Computed values

Q: What does r2SCAN-D4//ωB97X-D3(BJ) give for the gas-phase dissociative electron attachment e⁻ + Nb(O)Me3 → NbMe3 + O⁻ (remark: not checked against measurements)?
A: The thermochemical threshold energy at 0 K is 6.67 eV.

Task: estimate the HSE06 on r2SCAN+rVV10 geometries result for anatase-type TiO2 with Hf occupying 4 of the Ti sites in 8 formula units (single stress-free SQS cell, P21) (remark: not checked against measurements).
Answer: theoretical band gap 3.9 eV

Task: estimate the rev-vdW-DF2 result for SiClI2 adsorbed on Si-terminated ZrSi2(021) (axes c < a < b).
Answer: net Bader charge on the adsorbate -0.45 e, work function change on adsorption (one adsorbate per 0.92 nm²) -0.32 eV and highest harmonic wavenumber of the adsorbate 510 cm-1

Q: What does B2GP-PLYP-D3(BJ)//ωB97X-D3(BJ) give for the gas-phase dissociative ionization e⁻ + AlH(vinyl) → AlH + C2H3⁺ + 2 e⁻ (remark: not checked against measurements)?
A: The thermochemical threshold energy at 0 K is 10.95 eV.

Task: estimate the optB88-vdW//rev-vdW-DF2 result for Nb4N5 [I4/m] (remark: not checked against measurements).
Answer: formation energy -1.2 eV/atom

Task: estimate the CCSD(T)//ωB97X-D3(BJ) result for the dissociation of SnCl3Br into SnCl2Br and Cl in the gas phase (remark: not checked against measurements).
Answer: bond dissociation energy at 0 K 3.56 eV

Task: estimate the PBEsol (partly with r2SCAN force constants) + T-matrix and Boltzmann transport result for a Zr-for-C substitution (Zr_C) in 3C-SiC [F-43m, #216] (zero net charge, vacancy-interstitial-type complex with zirconium off-center, concentration 1x10^20 cm^-3) (remark: the same calculation in r2SCAN missed its lab check; may not be converged in the phonon mesh; from a small supercell, whose images affect the defect strongly).
Answer: reduction of the lattice thermal conductivity at 300 K 73 % and added thermal resistivity at 300 K 5.7 m K/kW

Q: What does rev-vdW-DF2 give for the band of the Ru-C stretch of CH2 bonded to C and three Ru (mixed with the skeletal bend at Ru bonded to C and 9 Ru; one mode per cell) at the reacting site before the step Et* + H* → C2H6 (earlier: C2H6 dissociates at a bond to H) on bare Ru(0001) (1.0 nm² cell) (remark: not checked against measurements)?
A: The infrared intensity (per cell, field normal to the surface) is 0.3 km/mol.

Q: What does LC-ωPBE-D3(BJ)/SMD//B3LYP-D4 with no outer waters and a literature proton hydration energy give for the acid dissociation [SnCl2(H2O)2] ⇌ [SnCl2(OH)]⁻ + H2O + H⁺ in aqueous solution (remark: the same calculation in ωB97M-V/SMD missed its lab check; the method's mean absolute error on like measurements is 4.1 log units)?
A: The pKa at 25 °C is 3.9.

Q: What does DFT (PBEsol) give for Sn2Na5 [R-3m, #166] (geometry optimized at the r²SCAN level)?
A: The ballistic conductance per area (across the (0001) plane) is 0.168 ×10¹⁵ S/m², the ballistic conductance per area (across the (10-10) plane) is 0.228 ×10¹⁵ S/m², the ballistic conductance per area (across the (11-20) plane) is 0.226 ×10¹⁵ S/m² and the ballistic conductance per area (across the (10-11) plane) is 0.228 ×10¹⁵ S/m².

Q: What does DD-PBE0 give for interstitial O in non-crystalline In-Ga oxide of metal ratio In:Ga = 1:2 (at a site where it rests at charge 0 as a peroxide ion, with O bonded to Ga at 2.00 Å, In at 2.27 Å, and O bonded to Ga at 1.91 Å, Ga at 2.02 Å, Fermi level at the conduction band minimum, against ½O2) (remark: a learned potential made the glass; not checked against measurements, and a related check on crystals missed; a single hole may be bound too weakly; one site in one model)?
A: The formation energy (charge -1) is -0.26 eV.

Q: What does ωB97X-D3(BJ) give for the abstraction reaction RhF6 + SiH3 → RhF5 + SiH3F in the gas phase?
A: The Rh-F distance (reacting bond in the first reactant) is 1.81 Å, the Rh-F Mayer bond order (reacting bond in the first reactant) is 0.90 and the Hirshfeld charge on the Rh in the first reactant is 1.05 e.

Q: What does rev-vdW-DF2 give for dissociation of adsorbed Al(C2H5) into Al* and C2H5* on Al/Rh-terminated RhAl(110)?
A: The Al-C distance in the transition state (breaking bond) is 2.69 Å, the magnitude of the transition state's imaginary frequency (rigid slab) is 156 cm-1, the net Bader charge on the adsorbate in the transition state is 0.39 e and the zero-point correction to the forward barrier is -0.07 eV.

Q: What does DFT (r2SCAN) give for an O atom (bonded to 2 Ga and 1 Zn; to 2 Ga and 2 Zn without the defect; 2.74 Å from the defect) at an O vacancy holding one H (charge -1; as H on metal; the missing O was bonded to 2 Ga and 1 Zn; nearest metals Ga at 1.7 Å, Ga at 1.8 Å, Zn at 3.1 Å, Zn at 3.3 Å and In at 3.4 Å) in low-density amorphous InGaZnO4 (5.24 g/cm³) (remark: such values missed their lab check; a learned potential made the glass; metals trap two of the electrons, and in HSE06 such forms are almost never as stable as charge +1)?
A: The quadrupole coupling C_Q of ¹⁷O is -4.06 MHz and the field-gradient asymmetry η is 0.75.

Q: What does harmonic transition-state theory on r2SCAN+rVV10//rev-vdW-DF2 give for the reaction N2* → 2 N* on N/Ti-terminated TiN(100) (remark: the same calculation in rev-vdW-DF2 missed its lab check on barriers; a much lower path may exist)?
A: The log10 of the forward rate constant in s⁻¹ (200 °C) is -26.3, the log10 of the forward rate constant in s⁻¹ (300 °C) is -19.7, the log10 of the forward rate constant in s⁻¹ (400 °C) is -15.1, the log10 of the backward rate constant in s⁻¹ (300 °C, per site at unit coverages) is 3.3 and the log10 of the reaction probability per collision from the gas (300 °C) is -30.3.

Q: What does DFT (r2SCAN) give for a free-standing 1.33 nm diameter [0001] nanowire of WC [P-6m2] (38 atoms per repeat, as W19C19, 300 K, current along the wire) (remark: not checked against measurements; partly reconstructed from the ideal cut; magnetic here, unlike the bulk, perhaps spuriously; functionals differ widely on its moments; the k-mesh may miscount a channel)?
A: The ballistic conductance (Fermi level shifted by -0.2 eV) is 8.74 G₀, the ballistic conductance (Fermi level shifted by -0.1 eV) is 8.41 G₀, the ballistic conductance (Fermi level shifted by +0.1 eV) is 9.15 G₀ and the ballistic conductance (Fermi level shifted by +0.2 eV) is 9.92 G₀.

Task: estimate the r2SCAN+rVV10 result for one Xe atom in hydrogenated amorphous silicon carbonitride (SiCN:H) with 39% H (modelled as Si36N22C28H54) (at one cell's bottleneck, in a ring of 13 Si, 10 C and 3 N atoms, centred 1.63 Å from the nearest atom of the undisturbed glass, closest contact Xe to H 2.60 Å, at the transition state) (remark: the glass is a bond-switching model).
Answer: harmonic wavenumber of the guest with the glass held still (highest mode) 130 cm-1 and harmonic wavenumber of the guest with the glass held still (2nd highest mode) 100 cm-1

Q: What does rev-vdW-DF2 give for ZnCl adsorbed on Ir(111)?
A: The net Bader charge on the adsorbate is 0.19 e, the work function change on adsorption (one adsorbate per 1.03 nm²) is 0.67 eV and the highest harmonic wavenumber of the adsorbate is 412 cm-1.

Q: What does transition-state theory on r2SCAN+rVV10 give for the reaction O-[C4H12NSi]* + Ru(EtCp)2 → O-Ru(EtCp)* + [C4H12NSi]EtCp (Ru(EtCp)2 = bis(ethylcyclopentadienyl)ruthenium) at a full inhibitor layer of bis(dimethylamino)dimethylsilane (bound by SiMe2(NMe2)2 + H* → SiC4H12N* + C2H7N; 2.1 per nm²) on a-SiO2 with a surface OH coverage of 4.1 per nm² (1.45 nm² periodic slab, gas held at 10 Pa) (remark: not checked against measurements; from a constrained structure, not a true saddle; one patch of a glass that a learned potential made; the slab has a lower form; with estimated vibrations)?
A: The log10 of the prefactor of the reaction from the adsorbed state in s⁻¹ (250 °C) is 11.1 and the log10 of the rate constant of the reaction from the adsorbed state in s⁻¹ (250 °C) is -29.9.

Q: What does LAK on r2SCAN geometries give for an H atom (neighbours In at 1.80 Å (which has 4 O), Zn at 1.95 Å (4 O); nearest O at 2.60 and 2.67 Å) at an O vacancy holding one H (charge +1; as H on metal; the missing O was bonded to 1 In, 1 Ga and 1 Zn; nearest metals In at 1.8 Å, Zn at 2.5 Å, Ga at 2.6 Å, In at 3.2 Å and Zn at 3.4 Å) in amorphous 1:1:4 indium-gallium-zinc oxide (remark: such values missed their lab check, which had only other elements; a learned potential made the glass)?
A: The quadrupole coupling C_Q of ²H is 0.050 MHz and the field-gradient asymmetry η is 0.30.

Q: What does r2SCAN + T-matrix give for a Sn-for-As substitution (Sn_As) in InAs (charge state -1) (remark: not checked against measurements; the defect's scattering is probably a little low; a weak resonance can come from the cell's size; the host's gap nearly or wholly closes in this functional)?
A: The resonant phonon-scattering frequency is 1.3 THz.

Q: What does scalar-relativistic LDA give for the V–Os pair (neutral atoms, isolated) (lowest electronic state found, relative to the separated-atom limit) (remark: not checked against measurements)?
A: The interaction energy (0.3 Å apart) is 9706.3 eV, the interaction energy (0.35 Å apart) is 6471.2 eV, the interaction energy (0.4 Å apart) is 4407.9 eV, the interaction energy (0.45 Å apart) is 3077.5 eV, the interaction energy (0.5 Å apart) is 2207.2 eV and the interaction energy (0.6 Å apart) is 1202.7 eV.

Task: estimate the LC-ωPBE-D3(BJ)/SMD//B3LYP-D4 result for Ge–Cl bond cleavage in Ge(OH)3-Cl via acid hydrolysis with H3O⁺ in water (with 3 extra explicit water molecules and 1 M etchant, via an associative route) (remark: this method missed its lab check; in ωB97M-V/SMD it lies below a neighboring minimum, so is no barrier from that side; probably too high, as the hydronium must stay beside the bond).
Answer: Gibbs energy of the second transition state relative to the separated reactants (2 H transfers, 25 °C) 71.0 kJ/mol

Q: What does r2SCAN on HSE06 geometries give for a Mn-for-Hf substitution (Mn_Hf) in monoclinic HfO2 [P21/c, #14] (charge +2, spin 5/2, about C1 symmetry, nucleus: O with 1 Mn at 1.83 Å and 2 Hf at 2.12 to 2.17 Å, 1.83 Å from the atom with the most spin)?
A: The quadrupole coupling eQVzz/h of ¹⁷O is -3.59 MHz and the net spin on the atom (in its Voronoi cell) is 0.148 electrons.

Task: estimate the PBE0-D3(BJ)/SMD//B3LYP-D4 with no outer waters and a literature proton hydration energy result for the aqueous equilibrium [Co(H2O)6]²⁺ ⇌ [Co(OH)(H2O)5]⁺ + H⁺ (remark: the same calculation in ωB97M-V/SMD missed its lab check; the method's mean absolute error on like measurements is 4.1 log units).
Answer: pKa at 25 °C 10.7

Task: estimate the r2SCAN+rVV10 result for the reaction B-O + HF → B-F + H-O of one molecule with one B-O bond in borosilicate glass with four B to 15 Si (modelled as Si30B8O72) (at one 1.36 Å bond picked as typical, with the attacked B bonded to 3 O, and the leaving O to 1 B and 1 Si at an angle of 143° to the bond, with the molecule beside it, before it reacts) (remark: the glass is a bond-switching model).
Answer: distance from the attacked B to the leaving O 1.35 Å, distance from the attacked B to the molecule's F 3.07 Å, distance from the molecule's F to the transferred H 0.94 Å and distance from the leaving O to the transferred H 3.16 Å

Task: estimate the DFT (r2SCAN) result for substitutional F at the O site in a-InGaZnO with In:Ga:Zn = 2:3:1 (charge -1, as a fluoride ion, with two electrons trapped near it, with F bonded to Zn at 1.98 Å, In at 2.22 Å) (remark: a learned potential made the glass; the ion has left its site, so it's more like an interstitial near a neutral vacancy).
Answer: highest harmonic wavenumber of the defect's atoms, with the host held 364 cm-1 and Bader charge of that F -0.78 e

Task: estimate the ωB97X-D3(BJ) result for gaseous MoI3⁻ (quintet, anion of: molybdenum triiodide).
Answer: Hirshfeld charge on the Mo atom 0.19 e, least positive Hirshfeld charge on one I atom -0.41 e, most positive Hirshfeld charge on one I atom -0.37 e, Hirshfeld spin population on the Mo atom 3.55 and Hirshfeld spin population on each I atom 0.15

Q: What does transition-state theory with Eckart tunneling on PBE0-D3(BJ)//ωB97X-D3(BJ) give for the gas-phase ligand exchange Nb(CH3O)5 + Si2H6 → NbH(CH3O)4 + CH3OSiH2SiH3 (remark: not checked against measurements)?
A: The log10 of the rate constant in cm³ molecule⁻¹ s⁻¹ (100 °C, high-pressure limit) is -19.5, the log10 of the rate constant in cm³ molecule⁻¹ s⁻¹ (200 °C, high-pressure limit) is -18.7, the log10 of the rate constant in cm³ molecule⁻¹ s⁻¹ (300 °C, high-pressure limit) is -18.2 and the log10 of the rate constant in cm³ molecule⁻¹ s⁻¹ (400 °C, high-pressure limit) is -17.8.

Q: What does ωB97X-D3(BJ) give for gaseous NbF4Cl⁻ (doublet, anion of: chlorotetrafluoroniobium)?
A: The zero-point energy is 0.236 eV, the lowest harmonic wavenumber is 57 cm-1 and the highest harmonic wavenumber is 659 cm-1.

Task: estimate the DFT (r2SCAN) result for an interstitial H atom (H_i) in Ta [Im-3m, #229] (ground-state configuration along the migration path) (remark: the same calculation in PBEsol missed its lab check).
Answer: relaxation volume 2.8 Å³

Task: estimate the ωB97M-V without VV10//ωB97X-D3(BJ) result for gaseous YCl3(OH2) (name: aquatrichloroyttrium) (remark: not checked against measurements).
Answer: mean static electronic polarizability 13.0 Å³